Q: What does r2SCAN meta-GGA give for ScBO3 (space group Pnma)?
A: The crystal density is 3.36 g cm⁻³, the E_hull (compound itself excluded from the hull) is 26 meV/atom and the energy of cohesion is 7.00 eV atom⁻¹.
In experiments on ScBO3 (calcite, R-3c), the density is 3.47 g/cm³ (X-ray).

Q: What does r2SCAN meta-GGA give for Sc3Zr7W2N12 (space group C2/m)?
A: The crystal density is 7.88 g cm⁻³ and the electronic density of states at the Fermi level N(EF) is 0.27 per eV per atom.

Task: estimate the r2SCAN+rVV10 result for triclinic WO₃ (space group P1̄, no. 2).
Answer: crystal density 7.52 g cm⁻³, E_hull (compound itself excluded from the hull) -55 meV/atom and energy of cohesion 6.57 eV atom⁻¹
When WO3 (P-1) is measured, the density is 7.27 g/cm³ (triclinic, calculated from X-ray cell, X-ray powder diffraction) and the cohesive energy is 6.3084 eV per atom (triclinic, 0 K).

Q: What does r2SCAN meta-GGA give for LiSc₄Al₃ (space group P4/mmm, no. 123)?
A: The crystal density is 2.85 g cm⁻³, the E_hull (compound itself excluded from the hull) is 34 meV/atom, the energy of cohesion is 3.90 eV atom⁻¹ and the electronic density of states at the Fermi level N(EF) is 0.60 per eV per atom.

Task: estimate the r2SCAN meta-GGA result for Ti₂VBC₂ (space group Cmcm, no. 63).
Answer: crystal density 5.09 g cm⁻³, E_hull (compound itself excluded from the hull) 36 meV/atom, energy of cohesion 6.83 eV atom⁻¹ and electronic density of states at the Fermi level N(EF) 0.28 per eV per atom

Task: estimate the r2SCAN meta-GGA result for Rb2CdO2 (space group P2/c).
Answer: crystal density 4.49 g cm⁻³ and energy of cohesion 2.84 eV atom⁻¹

Q: What does r2SCAN+U give for CrNbMo₂O₁₀ (space group P2₁/m, no. 11)?
A: The crystal density is 4.65 g cm⁻³ and the E_hull (compound itself excluded from the hull) is 56 meV/atom.

Q: What does r2SCAN meta-GGA give for TaMo₃₅N₁₉ (space group Cm, no. 8)?
A: The crystal density is 9.68 g cm⁻³, the E_hull (compound itself excluded from the hull) is 24 meV/atom, the energy of cohesion is 5.76 eV atom⁻¹ and the electronic density of states at the Fermi level N(EF) is 0.44 per eV per atom.

Task: estimate the r2SCAN meta-GGA result for Na₂Li₉CuV₁₂O₃₆ (space group C2, no. 5).
Answer: crystal density 3.01 g cm⁻³, E_hull (compound itself excluded from the hull) 8 meV/atom and energy of cohesion 5.43 eV atom⁻¹

Q: What does r2SCAN meta-GGA give for Rb3Ba70(BO3)24P23 (space group P-3m1)?
A: The crystal density is 4.57 g cm⁻³ and the energy of cohesion is 5.46 eV atom⁻¹.

Q: What does r2SCAN meta-GGA give for Na2Si2O5 (space group I4cm)?
A: The crystal density is 2.15 g cm⁻³, the E_hull (compound itself excluded from the hull) is 86 meV/atom and the energy of cohesion is 5.50 eV atom⁻¹.
When Na2Si2O5 (amorphous) is measured, the density is 2.486 g/cm³.

Task: estimate the r2SCAN meta-GGA result for V₉Te₈ (space group Pm, no. 6).
Answer: crystal density 6.23 g cm⁻³, E_hull (compound itself excluded from the hull) 73 meV/atom, energy of cohesion 4.07 eV atom⁻¹ and electronic density of states at the Fermi level N(EF) 0.21 per eV per atom